Calculated properties

Formula  Space group  Case  Theory  Result
KCuCl2  R-3m  (11-20) surface, 9.7 Å film  PET-OMAD-S (machine-learned potential)  surface energy 0.10 J/m2
tetragonal NbRuCu  No. 107  -  DFT-HSE06  density of states within about 0.2 eV of the Fermi level 0.319 states/eV per atom; mean Fermi velocity 2.748 10⁵ m/s